First-principles data

formula & space group & system & theory & result \\
\hline
ordered PtGe$_{0.25}$Si$_{0.75}$ & Pm & Ga substituting for Si (site 2 of 3), on 1 of 12 sublattice sites & GGA-PBEsol & average DOS within approximately ±0.4 eV of the Fermi level 0.246 states/eV per atom \\
Ni & Fm-3m & Au substituting for Ni, 1 in 27 & GGA-PBEsol & average DOS within approximately ±0.4 eV of the Fermi level 1.476 states/eV per atom; spin polarization near E$_{F}$ -70.51 %; total spin moment m$_{s}$ of the cell 17.05 μ_B; maximum spin magnetic moment on a single atom 0.714 μ_B \\